Simulation summary

Within PBEsol ΔSCF on r2SCAN+rVV10 geometries, a surface Hf atom (bonded to 5 O, and to C of the adsorbate; 1.8 Å below the adsorbate-free surface's top heavy atom) beside intact adsorbed CH2 on hydroxylated monoclinic HfO2(-111), with 2.3 terminal OH and 2.3 bridging OH per nm² (coverage 0.76 per nm²) (remark: its lab check passed, but had no case like this; at best metastable, as a reacted form is lower; a bond of the surface opens; less sure for a transition metal in a compound) is found to have a ΔBE(Hf 4f7/2) vs. the substrate peak of -0.22 eV.